Ni5GeAl (P4/mmm) by r2SCAN+rVV10 -> formation energy -0.1 eV atom⁻¹
monoclinic AgHgPSe4 (#7) by SevenNet-l3i5+D3(BJ) (machine-learned potential) -> formation energy -0.1 eV atom⁻¹
monoclinic MgIn2Se2Te2 (#5) by MACE-MPA-0 (machine-learned potential) -> formation energy -0.6 eV atom⁻¹
monoclinic La2YRh3C6 (#5) by DFT-r2SCAN -> formation energy -0.5 eV atom⁻¹
rhombohedral K2NaAg3Sb2 (#166) by r2SCAN-L -> formation energy -0.3 eV atom⁻¹
tetragonal LaIrGa3 (#107) by SevenNet-0 (machine-learned potential) -> formation energy -0.7 eV atom⁻¹
RbC (Immm) by MACE-MPA-0 (machine-learned potential) -> formation energy 0.2 eV atom⁻¹
rhombohedral Ba2PdCuAl6 (#166) by DFT-HSE06 -> formation energy -0.4 eV atom⁻¹
orthorhombic ScSeCl (#59) by DFT (LDA) -> formation energy -2.0 eV atom⁻¹
hexagonal CaIrP (#187) by DFT-PBEsol -> formation energy -0.9 eV atom⁻¹
CoRh2Au (I-4m2) by DFT-HSE06 -> formation energy 0.0 eV atom⁻¹
orthorhombic Nb3Ru (#71) by optB86b-vdW -> formation energy -0.2 eV atom⁻¹